{"formula": "a-SiO2 (4.1 OH/nm²)", "case": "reaction O-[C3H9Si]* + Co(iPr-amd)2 → O-Co(iPr-amd)* + [C3H9Si]iPr-amd (Co(iPr-amd)2 = bis(N,N'-diisopropylacetamidinato)cobalt) at a full inhibitor layer of (dimethylamino)trimethylsilane (bound by SiMe3(NMe2) + H* → SiC3H9* + C2H7N; 2.8 per nm²), in-plane cell area 1.45 nm²", "xc": "HSE06-D3(BJ)//r²SCAN+rVV10", "remark": "not checked against measurements; a higher saddle may lie on the way; from a constrained structure, not a true saddle; one patch of a glass that a learned potential made; the slab has a lower form", "transition-state energy (relative to the separated reactants) [eV]": 2.22, "activation barrier (from the adsorbed state) [eV]": 3.08}
{"formula": "a-HfO2 (6.7 OH/nm²)", "case": "HfCl4 adsorbed on a full inhibitor layer of imidazole (bound by imidazole + OH* → C3H3N2* + H2O; 3.3 per nm²), in-plane cell area 1.19 nm²", "xc": "rev-vdW-DF2//r²SCAN+rVV10", "remark": "not checked against measurements; one patch of a glass that a learned potential made", "molecular adsorption energy (negative if bound) [eV]": -1.91}
{"formula": "bare W(110) surface", "case": "reaction [C6H6N]* + HfCpCl3 → Cl* + [C6H6N]Hf(C5H5)Cl2* (HfCpCl3 = trichloro(cyclopentadienyl)hafnium) at a full inhibitor layer of aniline (bound by aniline → C6H6N* + ½ H2; 2.7 per nm²), in-plane cell area 1.48 nm²", "xc": "r²SCAN+rVV10", "remark": "an unconfirmed saddle", "Bader charge of the reacting W atom at the transition state [e]": 0.18, "Bader charge of the reacting N atom at the transition state [e]": -1.26, "Bader charge of the reacting Hf atom at the transition state [e]": 2.29, "Bader charge of the reacting Cl atom at the transition state [e]": -0.70}
{"formula": "hydroxylated w-ZnO(0001) with 5.6 bridging OH nm⁻²", "case": "reaction MoF6 → MoF5* + F*, in-plane cell area 1.08 nm²", "xc": "r²SCAN+rVV10", "remark": "this method missed its lab check on barriers; includes a rearrangement of the surface; other bonds change too; the polar slab has an unscreened field", "activation barrier (from the adsorbed state) [eV]": 0.22}
{"formula": "bare Cu(111) surface", "case": "reaction HfCp2Me2 → HfC11H13* + CH3* (HfCp2Me2 = bis(cyclopentadienyl)dimethylhafnium) at a full inhibitor layer of 3-hexyne (bound by hexyne → C6H9* + ½ H2; 2.7 per nm²), in-plane cell area 1.48 nm²", "xc": "r²SCAN+rVV10", "remark": "not checked against measurements; a higher saddle may lie on the way; a surface atom is drawn up, over an unknown barrier; an unconfirmed saddle", "transition-state energy (relative to the separated reactants) [eV]": 3.42, "activation barrier (from the adsorbed state) [eV]": 4.00, "shift of the transition-state energy by the inhibitor (inhibited less uninhibited surface, each at its best site) [eV]": 3.75}
{"formula": "clean NiSi(010) (Pnma setting, b the shortest axis)", "case": "reaction MoCl5 → MoCl4* + Cl* at a full inhibitor layer of butanethiol (bound by BuSH → C4H9S* + H*; 4.4 per nm²), less one molecule per cell,, 1.13 nm² surface unit cell, gas-phase pressure of 10 Pa", "xc": "transition-state theory on rev-vdW-DF2//r²SCAN+rVV10", "remark": "not checked against measurements; an unconfirmed saddle; the reference layer relaxed to a lower form; the slab has a lower form; with estimated vibrations", "Arrhenius activation energy of the reaction from the adsorbed state (400 °C) [eV]": 0.25, "log10 of the rate constant of the reaction from the adsorbed state in s⁻¹ (400 °C)": 11.3, "log10 of the reverse rate constant in s⁻¹ (400 °C)": 12.5, "log10 of the forward rate per site in s⁻¹, ignoring the reverse reaction (400 °C)": 4.1}
{"formula": "bare Mo(110)", "case": "MoF6 adsorbed on a full inhibitor layer of butylphosphonic acid (bound by BuPO3H2 → PC4H10O3* + ½ H2; 5.9 per nm²), 1.54 nm² cell", "xc": "transition-state theory on optB88-vdW//r²SCAN+rVV10", "remark": "not checked against measurements; each molecule is taken to wait as the bound ion; the adsorbed precursor is ionized, so this holds only at about one per cell; with estimated vibrations", "Arrhenius activation energy of molecular desorption (400 °C) [eV]": 1.32, "log10 of the rate constant of molecular desorption in s⁻¹ (250 °C)": 2.5, "log10 of the rate constant of molecular desorption in s⁻¹ (400 °C)": 5.4, "log10 of the rate constant of molecular desorption in s⁻¹ (550 °C)": 7.2}
{"formula": "bare TiN(100)", "case": "reaction Hf(MeCp)2Me2 → Hf(MeCp)2Me* + Me* (Hf(MeCp)2Me2 = dimethylbis(methylcyclopentadienyl)hafnium), 1.78 nm² cell", "xc": "optB88-vdW//r²SCAN+rVV10", "remark": "not checked against measurements", "reaction energy (from the separated reactants to the adsorbed products, with the surface annealed) [eV]": -0.79}
{"formula": "bare Ru(0001) surface", "case": "tetrakis(dimethylamido)hafnium adsorbed on a full inhibitor layer of 1,2-ethanedithiol (bound by ethanedithiol → C2H5S2* + ½ H2; 3.2 per nm²), less one molecule per cell,, in-plane cell area 1.57 nm²", "xc": "transition-state theory on optB88-vdW//r²SCAN+rVV10", "remark": "not checked against measurements; with estimated vibrations", "Arrhenius activation energy of molecular desorption (250 °C) [eV]": 1.17, "log10 of the rate constant of molecular desorption in s⁻¹ (150 °C)": 5.2, "log10 of the rate constant of molecular desorption in s⁻¹ (250 °C)": 7.9, "log10 of the rate constant of molecular desorption in s⁻¹ (350 °C)": 9.6}
{"formula": "a-Al2O3 (7.2 OH/nm²)", "case": "reaction C6H15OSi* + H2 → C6H16OSi + H* at a full inhibitor layer of butyl(dimethylamino)dimethylsilane (bound by SiMe2(nBu)(NMe2) + H* → SiC6H15* + C2H7N; 2.7 per nm²), 1.11 nm² surface unit cell, gas-phase pressure of 10 Pa", "xc": "transition-state theory on HSE06-D3(BJ)//r²SCAN+rVV10", "remark": "r2SCAN+rVV10 missed its lab check on layers' densities and losses; one patch of a glass that a learned potential made; the slab has a lower form", "log10 of the net rate per site in s⁻¹, ignoring competing reactions (150 °C)": -19.2, "log10 of the net rate per site in s⁻¹, ignoring competing reactions (250 °C)": -15.1, "log10 of the net rate per site in s⁻¹, ignoring competing reactions (350 °C)": -12.3, "log10 of the net rate per site in s⁻¹, ignoring competing reactions (450 °C)": -10.2}
{"formula": "disordered RuO2 layer on Ru(0001), with 3.8 OH per nm² (a model of ruthenium's native oxide)", "case": "H2O adsorbed on a full inhibitor layer of aniline (bound by aniline + OH* → C6H6N* + H2O; 3.8 per nm²), 1.57 nm² cell", "xc": "transition-state theory on optB88-vdW//r²SCAN+rVV10", "remark": "r2SCAN+rVV10 missed its lab check on layers' densities and losses; its electronic state is in doubt; one patch of a glass that a learned potential made", "Arrhenius activation energy of molecular desorption (250 °C) [eV]": 1.00, "log10 of the rate constant of molecular desorption in s⁻¹ (150 °C)": 5.2, "log10 of the rate constant of molecular desorption in s⁻¹ (250 °C)": 7.5, "log10 of the rate constant of molecular desorption in s⁻¹ (350 °C)": 9.0, "log10 of the rate constant of molecular desorption in s⁻¹ (450 °C)": 10.1}
{"formula": "Si0.5Ge0.5(100), with OH on each dimer's Si and H on its Ge, on alternate sides of the row", "case": "reaction O-H* + Ru(EtCp)2 → O-Ru(EtCp)* + EtCpH (Ru(EtCp)2 = bis(ethylcyclopentadienyl)ruthenium), 1.22 nm² cell, gas at 10 Pa", "xc": "transition-state theory on rev-vdW-DF2//r²SCAN+rVV10", "remark": "this method missed its lab check on sticking probabilities; an upper limit; one random arrangement of the alloy", "log10 of the net rate per site in s⁻¹, ignoring competing reactions (150 °C)": -14.8, "log10 of the net rate per site in s⁻¹, ignoring competing reactions (250 °C)": -12.4, "log10 of the net rate per site in s⁻¹, ignoring competing reactions (350 °C)": -10.7, "log10 of the net rate per site in s⁻¹, ignoring competing reactions (450 °C)": -9.5}
{"formula": "(0001)-oriented 4H-SiC whose topmost Si atoms each carry one chemisorbed H", "case": "reaction Si-H* + HfCp(NMe2)3 → Si-NMe2* + HfH(C5H5)(NMe2)2 (HfCp(NMe2)3 = (cyclopentadienyl)tris(dimethylamido)hafnium), in-plane cell area 0.98 nm²", "xc": "r²SCAN+rVV10", "remark": "on the hexagonally stacked one of this polytype's two terraces", "Si-N distance at the transition state (a bond that the reaction forms) [Å]": 1.95, "Hf-H distance at the transition state (a bond that the reaction forms) [Å]": 2.43, "Si-H distance at the transition state (a bond that the reaction breaks) [Å]": 1.95, "lower bound on the transition state's imaginary frequency [cm-1]": 131}
{"formula": "GaN(0001) with 0.75 ML OH + 0.25 ML H2O on the surface Ga atoms", "case": "reaction MoF6 → MoF5* + F*, 1.05 nm² surface unit cell, gas-phase pressure of 10 Pa", "xc": "transition-state theory on ωB97M-V//r²SCAN+rVV10", "remark": "r2SCAN+rVV10 missed its lab check on sticking probabilities; includes a surface proton's move; other bonds change too; the polar slab has an unscreened field; the product can fall back, so it assumes a further step that takes 1 s; the saddle may be that of another motion; the slab has a lower form; with estimated vibrations", "log10 of the net rate per site in s⁻¹, ignoring competing reactions (150 °C)": -1.9, "log10 of the net rate per site in s⁻¹, ignoring competing reactions (250 °C)": 0.8, "log10 of the net rate per site in s⁻¹, ignoring competing reactions (350 °C)": 0.4, "log10 of the net rate per site in s⁻¹, ignoring competing reactions (450 °C)": -1.5}
{"formula": "Si(110):H with one Si–H bond per top-layer atom", "case": "reaction GeCl4 → GeCl3* + Cl* (opening one of the surface's Si-Si bonds), in-plane cell area 1.25 nm²", "xc": "r²SCAN+rVV10", "length of the new Ge-Si bond in the product [Å]": 2.43, "length of the new Cl-Si bond in the product [Å]": 2.08}
{"formula": "β-Si3N4(0001) with 6.0 OH and 6.0 NH per nm², carrying the product of O-H* + Mo(NMe2)4 → O-Mo(NMe2)3* + HNMe2", "case": "reaction Mo(NMe2)3* + H2 → MoH(NMe2)2* + HNMe2, 1.50 nm² cell, gas at 10 Pa", "xc": "transition-state theory on rev-vdW-DF2//r²SCAN+rVV10", "remark": "not checked against measurements; a bond of the adsorbed molecule is much longer than in the gas; the precursor's own reaction is doubtful; the slab has a lower form", "log10 of the net rate per site in s⁻¹, ignoring competing reactions (150 °C)": -11.0, "log10 of the net rate per site in s⁻¹, ignoring competing reactions (250 °C)": -8.4, "log10 of the net rate per site in s⁻¹, ignoring competing reactions (350 °C)": -6.7, "log10 of the net rate per site in s⁻¹, ignoring competing reactions (450 °C)": -5.4}
{"formula": "a-InGaZnO4 (6.9 OH/nm²)", "case": "reaction MoF6 → MoF5* + F* (with one of the surface's O pulled off it and onto the Mo), in-plane cell area 1.16 nm²", "xc": "rev-vdW-DF2//r²SCAN+rVV10", "remark": "r2SCAN+rVV10 missed its lab check on barriers; a lower, reacted state exists; an approximate top, which may be no true saddle; includes a rearrangement of the surface; one patch of a glass that a learned potential made; other bonds change too; the saddle covers only part of the step; the saddle may be that of another motion; the slab has a lower form", "activation barrier (from the adsorbed state) [eV]": 0.08}